DFT results

Sb substituting for Te in a sheet of Li2TeI6 (1 in 7) was studied in PBEsol+D3, where its E<sub>vac</sub> − E<sub>VBM</sub> equals 6.09 eV.

Within SCAN+rVV10, InGaSSe (Pmn21) (remark: doubtful: it includes the strain energy of another functional's geometry) is found to have a ΔH<sub>f</sub> of -0.61 eV/atom.

Co at the Ca position in calcium stannate (R-3) (1 in every 8 substituted) was studied in DFT (PBEsol), where its ΔE<sub>sub</sub> equals 6.06 eV.

Within DFT (r2SCAN), a neutral N vacancy in Y2PtN2 (I4/mmm) (25-atom cell, from the pure elements) is found to have a defect formation energy of 2.44 eV.

Within PET-MAD-S 1.6+D3(BJ) (machine-learned potential), ordered Sr<sub>0.5</sub>Ca<sub>0.5</sub>InAlTe<sub>2.5</sub>Se<sub>1.5</sub> (P1) is found to have an average volume per atom of 31.4 Å3/atom.

Pt2PdTe3Se3 (P31m) was studied in DFT (r2SCAN) (remark: doubtful: it includes the strain energy of another functional's geometry), where its Pt<sub>2</sub>PdTe<sub>6</sub>–Pt<sub>2</sub>PdSe<sub>6</sub> mixing energy (P-31m endmembers as reference) equals 10.23 meV per atom.

Within DFT (r2SCAN), the (0001) surface of NbGe2 (P6422) (11.3 Å film) is found to have a specific surface energy of 1.88 J m⁻².

GaGeNi<sub>4</sub>Sr<sub>2</sub> (P2<sub>1</sub>/m) was studied in DFT (r2SCAN), where its Ga–neighbour distance averaged over the 6 closest atoms equals 2.405 Å.

ordered MoS<sub>0.5</sub>Te<sub>0.75</sub>Se<sub>0.75</sub> (Pm) was studied in DFT (LDA), where its hole conductivity effective mass (directional harmonic mean) equals 1.077 m_e.

Si at the N position (next to 3 Ga and 1 In) in AsGa<sub>3</sub>InN<sub>3</sub> (Cm) (1 in every 12 substituted) was studied in hybrid DFT (HSE06), where its density of electronic states g(E) within roughly 0.4 eV on either side of the Fermi level equals 0.076 states/eV per atom.

Within hybrid DFT (HSE06), neutral interstitial Te in AcNa<sub>2</sub>SbTe<sub>4</sub> (P2/m) (32-atom supercell) is found to have a computed largest E<sub>g</sub> near the Fermi energy of 0.966 eV and a computed energy gap between occupied and unoccupied states of 0.966 eV.

A (001) film of AlNi<sub>2</sub>Pt<sub>6</sub> (roughly 8 angstroms thick, using the ordered phase's crystallographic axes, outermost platinum atoms replaced by rhodium) was studied in DFT (PBEsol), where its density of electronic states g(E) within roughly 0.2 eV on either side of the Fermi level equals 1.690 states/eV per atom.

AlBaZn<sub>2</sub> (R-3m) was studied in DFT (PBEsol), where its density of electronic states g(E) within roughly 0.2 eV on either side of the Fermi level equals 0.649 states/eV per atom, its avg. Fermi velocity v<sub>F</sub> equals 4.967 10⁵ m/s, its Voigt–Reuss–Hill shear modulus equals 21.87 GPa, its Young's modulus (Voigt–Reuss–Hill average) equals 56.38 GPa, its second-order elastic constant C<sub>11</sub> equals 91.75 GPa and its second-order elastic constant C<sub>12</sub> equals 33.89 GPa.

Within hybrid DFT (HSE06), P at the N position in copper palladium nitride (Pm-3m) (1 in every 7 substituted) is found to have a ΔE<sub>sub</sub> of -0.62 eV.

Within DFT (PBEsol), neutral interstitial Mg in Al<sub>4</sub>CaMg<sub>8</sub> (C2/m) (26-atom supercell) is found to have a density of electronic states g(E) within roughly 0.4 eV on either side of the Fermi level of 0.401 states/eV per atom.

Within PBEsol+DMFT, a (110) slab of FeTa<sub>5</sub> (P4/mmm) (thickness t = 9.0 Å) is found to have a long-time d-shell moment in the paramagnet (maximum over sites) of 0.627 μ_B, a largest instantaneous d-shell moment m<sub>inst</sub> of 1.896 μ_B and a quasiparticle mass enhancement 1/Z of 1.245.

Within DFT (r2SCAN), a neutral Ba-site vacancy (next to 2 Au and 10 Zn) in AuBa<sub>2</sub>Zn<sub>3</sub> (Fmmm) (supercell size: 36 atoms, reference: pure elements) is found to have a defect formation energy of 2.61 eV.

Within hybrid DFT (HSE06), a (11-20) slab of Ga<sub>2</sub>Ge<sub>2</sub>La (P-3m1) (thickness t = 4.4 Å) is found to have a work function φ of 3.81 eV.

Within DFT (PBEsol), Cu<sub>2</sub>NiSr (R3m) (remark: without LO-TO splitting) is found to have an ω<sub>max</sub>(Γ) of 262 cm^-1.

Within r2SCAN+rVV10, In at the Ge position (site 2 of 2) in Bi<sub>2</sub>Ge<sub>2</sub>Te<sub>5</sub> (R3m) (1 in every 8 substituted) is found to have a ΔE<sub>sub</sub> of -0.46 eV.

Lu substituting for La in delafossite LaCuO2 (R-3m) (1 in 8) was studied in hybrid DFT (HSE06), where its computed largest E<sub>g</sub> near the Fermi energy equals 3.820 eV and its computed energy gap between occupied and unoccupied states equals 3.820 eV.

Within PET-OMAD-S+D3(BJ) (machine-learned potential), Br<sub>2</sub>Mg<sub>2</sub>Se (C2/m) is found to have a Voigt–Reuss–Hill shear modulus of 19.63 GPa, a Young's modulus (Voigt–Reuss–Hill average) of 49.36 GPa and an isotropic Poisson ratio (VRH) of 0.257.

Within HSE06+BSE, Ca<sub>2</sub>MgTe<sub>3</sub> (Immm) is found to have a spectral reflectance at 589 nm of 25.22 % and a refractive index n (λ = 589 nm) of 3.017.

Within DFT (PBEsol), the (10-10) surface of Mg3Y3CuGe2 (P-62m) (6.2 Å film) is found to have a specific surface energy of 1.38 J m⁻².